| formula | symmetry | case | functional | remark | result |
|---|---|---|---|---|---|
| Al(C2H5)Cl(ads) → AlCl(ads) + C2H5(ads) on mixed-terminated (Al/Ru) RuAl(110) | - | - | harmonic transition-state theory on rev-vdW-DF2 | this method missed its lab check on barriers; an earlier saddle may be higher | log10 of the forward rate constant in s⁻¹ (200 °C) 10.0; log10 of the forward rate constant in s⁻¹ (300 °C) 10.4; log10 of the forward rate constant in s⁻¹ (400 °C) 10.7; log10 of the backward rate constant in s⁻¹ (300 °C, per site at unit coverages) 8.5 |
| bare α-Al2O3 (0001) substrate | - | B atom (in BCl2; bonded to 2 Cl, and to O of the surface) of the adsorbed product of the step BCl3 → BCl2* + Cl*, adsorbed at an areal density of 0.73/nm² | PBEsol ΔSCF on r²SCAN+rVV10 geometries | its lab check passed, but had no case like this; the product may have lower forms; less sure, as electrons probably drifted into a level that the hole pulls down | core-level B 1s binding energy (from the vacuum level of the adsorbate-free surface, calibrated to one measured line) 199.55 eV |
| OH/H-terminated Si0.5Ge0.5(100) (OH on Si and H on Ge of each dimer, alternating sides along the row) | - | surface Si atom (bonded to O, Si and Ge, and to C of the adsorbate; 1.5 Å below the adsorbate-free surface's top heavy atom) beside reacted CO (inserted into a surface Ge-Si bond), adsorbed at an areal density of 0.82/nm² | HSE06 ΔSCF on r²SCAN+rVV10 geometries | one random arrangement of the alloy; other products may be lower | core-level Si 2p3/2 binding energy (from the vacuum level of the adsorbate-free surface, calibrated to one measured line) 104.58 eV; core-level Si 2p3/2 binding-energy shift (relative to the substrate's own line) 0.85 eV |
| AlAs | F-43m | recoiling Al atom, bonded to 4 As, 144-atom cell at 0 K, kicked along [-1 0.15 0.55], 46° from pointing at a bonded neighbour, on a line that passes 1.1 Å from the As atom 4.6 Å ahead | r²SCAN molecular dynamics | not checked against measurements | threshold displacement energy (for any lasting damage) 28.4 eV; threshold displacement energy (for a Frenkel pair, not necessarily of the struck atom) 28.4 eV |
| Al8SbAs7 | F-43m | interstitial W, an ordered alloy, in the growth that favours it most, with chemical potentials relative to the elements of 0 eV for W | r²SCAN with HSE06 band edges | a lower state may be missing; an unsure finite-size correction; not checked against measurements | formation energy with Fermi level at valence band top (charge +3) 2.90 eV |
| amorphous phase of In-Ga-Zn-O with 1:4:1 cation stoichiometry | - | O atom (bonded to 2 Ga and 1 Zn; to 1 In, 2 Ga and 1 Zn without the defect; 3.63 Å from the defect) at an O vacancy (charge +2; the missing O was bonded to 2 Ga and 1 Zn; nearest metals Ga at 1.6 Å, Ga at 2.4 Å, Zn at 2.7 Å, Ga at 3.0 Å and Ga at 3.5 Å) | HSE06 on r²SCAN geometries | such values missed their lab check; a learned potential made the glass; includes a lasting rearrangement of the glass | quadrupole coupling C_Q of ¹⁷O 5.08 MHz |
| amorphous InGaZnO4 | - | hydroxyl's O at interstitial H (charge +1) | LAK with a full core hole on r²SCAN geometries | such values missed their lab check; a learned potential made the glass; some sites aren't minima in HSE06; some sites include a lasting rearrangement of the glass | centroid of the O K-edge absorption (over 528 to 548 eV, with 1 eV broadening, calibrated to ZnO's measured peak, mean over the 4 sites where it's bonded to 2 In) 539.40 eV; centroid of the O K-edge absorption (over 528 to 548 eV, with 1 eV broadening, calibrated to ZnO's measured peak, mean over the 7 sites where it's bonded to 2 In and 1 Ga) 539.35 eV |
| cubic diamond (carbon) | - | Cu_i center, neutral charge state with 1 unpaired electron | GGA-PBEsol | rough, as its electronic state depends on the k-points; the force constants are rough | stretching force constant between Cu and C (the nearest C) 31.2 eV/Å²; stretching force constant between Cu and C (the 2nd nearest C) 24.7 eV/Å²; stretching force constant between Cu and C (the 3rd nearest C) 19.9 eV/Å²; stretching force constant between Cu and C (the 4th nearest C) 18.2 eV/Å²; stretching force constant between Cu and C (the 5th nearest C) 16.9 eV/Å²; stretching force constant between Cu and C (the 6th nearest C) 13.0 eV/Å² |
| HZO (HfZrO4) | Pc | (Sc_Hf + V_O) complex, polar orthorhombic phase, Hf and Zr in alternate (001) planes, charge 0, spin 1/2, on the O site with 2 Hf and 1 Zr at a mean 2.11 Å, about C1 symmetry, nucleus: Zr with 6 O at 2.02 to 2.22 Å, with the most spin | DD-PBE0 on HSE06 geometries | - | quadrupole coupling eQVzz/h of ⁹¹Zr -60.0 MHz; net spin on the atom (in its Voronoi cell) 0.243 electrons |
| amorphous indium zinc oxide with an atomic In:Zn ratio of 2:1 | - | O atom (bonded to 4 In; 3.91 Å from the defect) at interstitial H (charge +1; as a hydroxyl; nearest metals In at 2.6 Å, In at 2.7 Å, In at 2.8 Å, In at 2.9 Å and In at 3.0 Å) | HSE06 on r²SCAN geometries | such values missed their lab check; a learned potential made the glass | quadrupole coupling C_Q of ¹⁷O 2.00 MHz |
| the gas-phase dissociation TeH(OtBu)⁺ → TeH⁺ + OtBu | - | - | ωB97M-V//ωB97X-D3(BJ) | not checked against measurements; the ion is at best metastable | dissociation energy at 0 K 3.12 eV |
| V_O–Cl complex near the a-La2O3/a-SiO2 interface | - | at a depth of 1.8 Å in amorphous La2O3 from interface 1 | HISS | one site in one model; a nearby site is lower; a lower state of another sort isn't counted; includes a wider rearrangement of the stack; not checked against measurements | binding energy (positive if bound) relative to a free Cl atom (charge +1 before and after) 5.70 eV |
| monoclinic HfO2 | P21/c | interstitial Fe, net spin 3 μB at charge +3 and 4 μB at charge +2 | HSE | - | mass-weighted displacement ΔQ between the charge states (+3/+2) 2.10 amu^½ Å; largest displacement of an atom between the charge states (+3/+2) 0.14 Å |
| a parallel bilayer of CdI2-type ZnBr2 on GaSe sliding from AbbA BcA to AbbA CaB stacking | - | sites lettered from the bottom, anions in capitals, strained to a common lattice | rev-vdW-DF2 | not checked against measurements; sensitive to the choice of valence shells | interlayer binding energy (in AbbA BcA stacking) 14.32 meV/Å²; sliding barrier (out of AbbA BcA stacking) 12.66 meV per unit cell; sliding barrier per area (out of AbbA BcA stacking) 1.030 meV/Å²; sliding barrier (out of AbbA CaB stacking) 11.52 meV per unit cell; peak interlayer shear stress (out of AbbA BcA stacking) 229 MPa |
| interstitial C near the interface of nitrided SiO2 on 4H-SiC(11-20) | - | 0.9 Å into the 4H-SiC from interface 2, bonded to 1 C + 2 Si at charge +2, bonded to 4 Si at charge -2 | HISS | one site in one model; the defect moves or rebonds away from this site; its depth differs with its charge; the same calculation in HSE06 missed its lab check | effective correlation energy U (charge +1) 1.51 eV |
| amorphous phase of In-Ga-Zn-O with 1:2:1 cation stoichiometry | - | O atom (neighbours Ga at 1.86 Å (which has 5 O), Ga at 1.87 Å (4 O), Zn at 1.92 Å (4 O); 3.73 Å from the defect) at interstitial H (charge -1; as H on metal; nearest metals Zn at 1.6 Å, Ga at 1.9 Å, Ga at 3.0 Å, Ga at 3.1 Å and Ga at 3.2 Å) | r²SCAN | such values missed their lab check; a learned potential made the glass; usually not the lowest form at this charge; the sign means little, as η is near 1 | quadrupole coupling C_Q of ¹⁷O 4.41 MHz; field-gradient asymmetry η 0.86 |
| V_As near the interface of coherently strained In0.5Ga0.5As on InP(001) | - | 3.7 Å from interface 1 on the In0.5Ga0.5As side, at a site with 2 Ga and 2 In nearest neighbours | HISS | one site in one model; shallow levels aren't counted | stable charge across the gap of In0.5Ga0.5As 1 e |
| amorphous phase of MgAl2O4 | - | one H2 molecule, static, min.-energy site, 1 cell, d(center–nearest atom) = 2.34 Å in pristine glass, min. contact d(H···O) = 2.23 Å | r²SCAN+rVV10 | a learned potential made the glass | harmonic wavenumber of the guest with the glass held still (highest mode) 4240 cm-1; harmonic wavenumber of the guest with the glass held still (2nd highest mode) 700 cm-1; harmonic wavenumber of the guest with the glass held still (3rd highest mode) 540 cm-1; harmonic wavenumber of the guest with the glass held still (4th highest mode) 450 cm-1; harmonic wavenumber of the guest with the glass held still (5th highest mode) 330 cm-1; harmonic wavenumber of the guest with the glass held still (6th highest mode) 280 cm-1 |
| gaseous GaMe2(OSiMe3) | - | name: dimethyl(trimethylsiloxo)gallium | G0W0@ωB97X-D3(BJ)//ωB97X-D3(BJ) | - | binding energy of occupied level 1 (counted from the highest, with levels of like energy grouped) 9.8 eV |
| a Si dangling bond (backed by one Ge, one O and one Si) near the interface of HfO2/SiO2 on Si0.5Ge0.5(001) strained to Si | - | 0.4 Å into the Si0.5Ge0.5 from interface 4, the lower (001) face of Si0.5Ge0.5 against SiO2, total charge 0, reaction: Si-H + H′2 → Si-H′ + HH′ | HSE | one path at one site in one model; the products have a lower arrangement; this method missed its lab check | reverse barrier 1.70 eV; reaction energy (final less initial state) 0.62 eV |
| solid Rh(C9H15O2)3 (C9H15O2 has SMILES CCCCC(C(C)=O)=C(C)[O-]) | - | molecular crystal, space group P-1, 2 formula units per primitive cell, hypothetical packing copied from the Co analogue | r²SCAN+rVV10//rev-vdW-DF2 | the same calculation in rev-vdW-DF2 missed its lab check on differences between like compounds | static sublimation energy (no vibrations) 211.4 kJ/mol; sublimation enthalpy at 298 K (estimated as the static energy minus 2RT) 206.4 kJ/mol |
| gas-phase silyl group transfer between RhCl3 and SiHCl3 producing Rh(SiCl3)Cl2 and HCl | - | - | transition-state theory with Eckart tunneling on r²SCAN-D4//ωB97X-D3(BJ) | not checked against measurements; a ground state's spin is unsure; overstated, as the saddle lies below the reactants | log10 of the rate constant in cm³ molecule⁻¹ s⁻¹ (100 °C, high-pressure limit) -9.6; log10 of the rate constant in cm³ molecule⁻¹ s⁻¹ (200 °C, high-pressure limit) -9.6; log10 of the rate constant in cm³ molecule⁻¹ s⁻¹ (300 °C, high-pressure limit) -9.5; log10 of the rate constant in cm³ molecule⁻¹ s⁻¹ (400 °C, high-pressure limit) -9.6 |
| rearranged form of amorphous SiO2 with F | - | one impact of a neutral 35 eV Ar atom, incident along the normal, aimed at a point 0.1 Å from the highest Si atom, on a line that passes 0.89 Å from F 0.8 Å above the top and 0.10 Å from Si 0.4 Å below the top, slab at 0 K, at the moment of the greatest force on the projectile | r²SCAN+rVV10 on r²SCAN geometries | not checked against measurements; one trajectory, not a mean; a learned potential made the glass | potential energy (relative to the slab at rest and the projectile far away) 9.01 eV |
| monoclinic zirconia | - | (C_O + Si_Zr) complex, charge -2, at a 4-fold site of O, C1 symmetry, local vibrational mode: the 2nd highest of 2 | r²SCAN | its lab check passed, but had no case like this; the structure may be metastable in r2SCAN; may lie within the host's longitudinal optical band | isotope shift of the harmonic wavenumber (³⁰Si in place of ²⁸Si at the defect's Si) -3.6 cm-1; isotope shift of the harmonic wavenumber (¹³C in place of ¹²C at the defect's C) -15.5 cm-1; isotope shift of the harmonic wavenumber (¹⁸O in place of ¹⁶O at an O 1.66 Å from the defect's Si) -28.3 cm-1 |